formula & space group & case & method & result \\
\hline
Sc$_2$Se$_2$S & R3m & - & TASK & m$_h$* (harmonic average over directions) 0.919 m_0 \\
PdNi$_3$Au$_3$In$_3$ & P3m1 & (0001) plane strained biaxially by -2.4% & PET-OMat-S (machine-learned potential) & strain energy 12.57 meV atom⁻¹; average in-plane stress (tensile positive) -4.717 GPa \\
Au2CuAgIn4Te8 & Amm2 & - & N12 & formation enthalpy -0.19 eV per atom \\
Sn$_2$Ge$_5$Te$_7$ & R-3m & - & PET-OMAD-S (machine-learned potential) & volume per atom 27.1 Å³ per atom \\